Computed values

At the r2SCAN level, substitutional W on the Ru site at the Σ7(321)[1̄11] symmetric tilt grain boundary in CsCl-type RuAl (1.0 solute atoms per nm²) shows a shortest W-Ru distance of 2.48 Å, a shortest W-Al distance of 2.66 Å, a Bader charge of the W solute of -0.03 e and an expansion normal to the boundary, relative to the clean one of 0.02 Å.